When the (100) surface of Rb2UO4 (I4/mmm) (6.5 Å film) is calculated with r²SCAN, the ionization energy is 3.1 eV. When the (001) surface of BiGaO3 (bismuth gallium oxide) (No. 14) (11.3 Å thick layer) is calculated with GGA-PBEsol, the ionization energy is 5.8 eV.